Computed values

Formula	Space group	Case	Method	Remark	Result
tetragonal MnFeCo6	P4/mmm	-	PBEsol	doubtful	density of states within about 0.2 eV of the Fermi energy 1.244 states/eV per atom; spin polarization ratio near the Fermi energy -45.45 %; largest single-site spin moment (m_max) 2.520 μB
cubic HgAg3	Pm-3m	-	PBE	-	cell volume per atom 18.9 Å^3/atom
monoclinic WMoGeSi3	Cm	-	WC	-	density of states within about 0.2 eV of the Fermi energy 0.099 states/eV per atom
cubic KSrHfBiO6	F-43m	-	MACE-MPA-0 (machine-learned potential)	-	cell volume per atom 14.6 Å^3/atom
LiFeS2O8	C2/m	+1.5% biaxial strain in the (100) plane, other dimensions held	SevenNet-l3i5 (machine-learned potential)	-	strain energy 1.650 meV/atom; mean biaxial stress (tension positive) 1.368 GPa
orthorhombic HfZrN2	Fdd2	-	MACE-MPA-0 (machine-learned potential)	-	Voigt–Reuss–Hill shear modulus 147.9 GPa; Young's modulus (Voigt–Reuss–Hill average) 370.6 GPa; highest Gamma-point phonon wavenumber of the calculated cell 611.5 cm⁻¹; relative energy E_rel (reference: P-6m2 ordering) 4.764 meV/atom; ν (Hill average) 0.253; polycrystalline longitudinal sound velocity 6.571 km s⁻¹
monoclinic SnHfSi2O8	Cm	-	MACE-MPA-0 (machine-learned potential)	-	cell volume per atom 10.3 Å^3/atom
hexagonal diamond silicon	-	-	LDA (VWN)	doubtful: it includes the strain energy of another functional's geometry	ΔE relative to Cmcm -89.31 meV/atom
monoclinic Cs3GaP2	C2/c	-	PBE	-	enthalpy of formation -0.40 eV atom⁻¹
cubic Cd3Ti	Fm-3m	at 8 GPa	PBE	-	cell volume per atom 18.3 Å^3/atom
cubic NaLiSe	F-43m	-0.75% biaxial strain in the (001) plane	LDA	-	m_e* 0.25 m0
trigonal PbCdS2	P3m1	-	PBE	-	enthalpy of formation -0.49 eV atom⁻¹
tetragonal MgTiO3 (magnesium titanate)	I4/mcm	-	mBJ	doubtful	directional harmonic mean hole mass ⟨1/m_h*⟩⁻¹ 0.816 m0
rhombohedral ScInN2	R-3m	-	WC	-	directional harmonic mean hole mass ⟨1/m_h*⟩⁻¹ 0.414 m0
monoclinic PtAg3	P2/m	-	PBE	-	⟨d_NN⟩ (Ag site, 14-fold coordination) 3.011 Å
SrAl2ZrO6	R32	at 4 GPa	PBE	-	m_e* 1.42 m0
LiAg2H6	P321	-	RPBE	-	density of states within about 0.2 eV of the Fermi energy 0.116 states/eV per atom
trigonal KZnLuH6	P3m1	-	PBEsol	doubtful	c-axis lattice parameter 4.131 Å
orthorhombic V3CrO8	Cmmm	+1% biaxial strain in the (001) plane	HSE06	-	calculated energy band gap 0.00 eV
rhombohedral KNaI2	R-3m	+3% biaxial strain in the (0001) plane, other dimensions held	r²SCAN0	-	calculated direct gap E_g,dir 5.702 eV
tetragonal Al3AsSb2	I-4m2	-	LDA	-	lowest Γ-point phonon frequency excluding acoustic modes (imaginary reported as negative) 59.88 cm⁻¹
cubic B4Sb3P	P-43m	-	r2SCAN	without LO-TO splitting	highest-frequency Γ mode without LO–TO splitting 674 cm⁻¹
hexagonal WReSe4	P-6m2	-	PBE+D3(BJ)	-	enthalpy of formation -0.32 eV atom⁻¹
WMoO6	Pmm2	+1.5% uniaxial strain along [001], other dimensions held	HSE06@PBE	-	calculated energy band gap 1.84 eV